Computed values

[optB88-vdW//r²SCAN+rVV10] amorphous HfO2 with 6.7 OH per nm², reaction O-H* + ZnEt2 → O-ZnEt* + C2H6 (ZnEt2 = diethylzinc) at a full inhibitor layer of aniline (bound by aniline + OH* → C6H6N* + H2O; 4.2 per nm²), 1.19 nm² cell (remark: not checked against measurements; one patch of a glass that a learned potential made): transition-state energy relative to the separated reactants = 0.69 eV, ΔE‡ (from the adsorbed state) = 1.38 eV, ΔETS, inhibited minus uninhibited surface, each at its best site = 1.00 eV, ΔE_rxn (separated reactants → adsorbed products) = -1.21 eV, overall reaction energy, separated reactants to separated products = -1.21 eV
[r²SCAN+rVV10] bare Cu(111), reaction CoCp(CO)2 → Co(CO)2* + C5H5* (CoCp(CO)2 = dicarbonyl(cyclopentadienyl)cobalt) at a full inhibitor layer of aniline (bound by aniline → C6H6N* + ½ H2; 5.4 per nm²), less one molecule per cell,, 1.48 nm² cell (remark: not checked against measurements; from a constrained structure, not a true saddle; the inhibitors move aside, over an unknown barrier): transition-state energy relative to the separated reactants = 2.68 eV, ΔE‡ (from the adsorbed state) = 3.13 eV, ΔETS, inhibited minus uninhibited surface, each at its best site = 3.41 eV